Simulation summary

Rb2CdZn4As4 (Cmcm) by DFT-r2SCAN => bulk modulus K 49 GPa
TaBO4 (I4_1/a) by DFT-r2SCAN => bulk modulus K 321 GPa
Sc4TiN5 (I4/m) by DFT-PBEsol => bulk modulus K 230 GPa
AlTi4N5 (R-3m) by DFT-r2SCAN => bulk modulus K 290 GPa
Sr2Ga2O5 (Ima2) by DFT-r2SCAN => bulk modulus K 133 GPa
Rb2Mo3O10 (C2/c) by DFT-r2SCAN => bulk modulus K 23 GPa
TlCu3In6SiTe13 (P1) by r²SCAN+rVV10 => bulk modulus K 26 GPa
Rb4Cu6O5 (P31m) by r²SCAN+U => bulk modulus K 14 GPa
CaNi5O10 (C2/m) by DFT-r2SCAN => bulk modulus K 91 GPa
DyAlB4 (Cmmm) by DFT-r2SCAN => bulk modulus K 186 GPa
Ta4GeC3 (P63/mmc) by r²SCAN+rVV10 => bulk modulus K 271 GPa
Cd2Te3O8 (P1) by DFT-r2SCAN => bulk modulus K 29 GPa
NdAg2Ge2 (I4/mmm) by DFT-r2SCAN => bulk modulus K 91 GPa
Fe6Si6H (P21) by DFT-r2SCAN => bulk modulus K 220 GPa
Nb2B2C (R-3m) by DFT-r2SCAN => bulk modulus K 302 GPa
AuTaO4 (C2/c) by r²SCAN+rVV10 => bulk modulus K 81 GPa